1. LiNaTe [Pnma]: optB86b-vdW theoretical density 3.59 g/cc, energy relative to competing phases -26 meV/atom
2. PbTiTl [Fddd]: DFT-r2SCAN theoretical density 10.39 g/cc, atomization energy per atom 3.20 eV/atom, density of states at the Fermi energy 0.582 per eV per atom
3. Zr9Au4C6 [I4/mmm]: DFT-r2SCAN theoretical density 9.47 g/cc, energy relative to competing phases 44 meV/atom, atomization energy per atom 6.65 eV/atom, density of states at the Fermi energy 0.22 per eV per atom
4. BeHgTe4Zn2 [I-42m]: DFT-r2SCAN theoretical density 6.23 g/cc, energy relative to competing phases 9 meV/atom, atomization energy per atom 2.48 eV/atom
5. TlCl [Cmcm]: r2SCAN+rVV10 theoretical density 6.77 g/cc, energy relative to competing phases 14 meV/atom, atomization energy per atom 3.01 eV/atom [experimental value: TlCl (Pm-3m): density 7 g/cm³ (288 to 298 K), cohesive energy 508 kJ/mol (heats of formation)]
6. Ca4Ga12Ir [Im-3m]: DFT-r2SCAN theoretical density 6.07 g/cc, atomization energy per atom 3.35 eV/atom, density of states at the Fermi energy 0.496 per eV per atom
7. BiInOF4 [P21/c]: r2SCAN+rVV10 theoretical density 7.25 g/cc, atomization energy per atom 4.12 eV/atom
8. GaHfSe3 [P-3m1]: r2SCAN+rVV10 theoretical density 6.47 g/cc, energy relative to competing phases 2 meV/atom, atomization energy per atom 4.76 eV/atom
9. La2O9Ti3 [Cm]: DFT-r2SCAN theoretical density 5.36 g/cc, energy relative to competing phases 29 meV/atom, atomization energy per atom 6.94 eV/atom
10. zinc-blende BeTe: DFT-r2SCAN theoretical density 5.01 g/cc, energy relative to competing phases -465 meV/atom, atomization energy per atom 3.50 eV/atom [experimental value: density 5.1 g/cm³ (zincblende), cohesive energy 661 kJ/mol (heats of formation)]
11. CuGa3Ir2 [C2]: DFT-r2SCAN theoretical density 13.17 g/cc, energy relative to competing phases 75 meV/atom, atomization energy per atom 4.79 eV/atom, density of states at the Fermi energy 0.12 per eV per atom
12. As2Ca8S5 [C2/m], spin polarization neglected: DFT-r2SCAN theoretical density 2.79 g/cc, atomization energy per atom 4.54 eV/atom
13. F16SeW3 [P1]: DFT-r2SCAN theoretical density 4.61 g/cc, energy relative to competing phases 22 meV/atom, atomization energy per atom 4.71 eV/atom
14. Ba2SF2 [P-3m1]: DFT-r2SCAN theoretical density 4.58 g/cc, energy relative to competing phases 16 meV/atom, atomization energy per atom 5.22 eV/atom
15. rock-salt CrN [Fm-3m]: DFT-r2SCAN theoretical density 6.17 g/cc, energy relative to competing phases -315 meV/atom, atomization energy per atom 5.00 eV/atom [experimental value: density 6.12 g/cm³ (fcc), cohesive energy 5.14 eV per atom (NaCl type)]
16. L12 Ni3Pt [Pm-3m]: DFT-r2SCAN theoretical density 12.96 g/cc, energy relative to competing phases -10 meV/atom, atomization energy per atom 5.00 eV/atom, density of states at the Fermi energy 1.29 per eV per atom